Simulation summary

Q: What does HSE06+D3 give for C6H9BrN2Se2 in C2/c (remark: doubtful)?
A: The hole effective mass mh* harmonically averaged over directions is 3.047 m0.

Task: estimate the TM result for Ca2LaInS4 in Imma (Imma order with 46% unlike pairs) (remark: doubtful: it includes the strain energy of another functional's geometry).
Answer: E − E(P2/m ordering) 0.308 meV/atom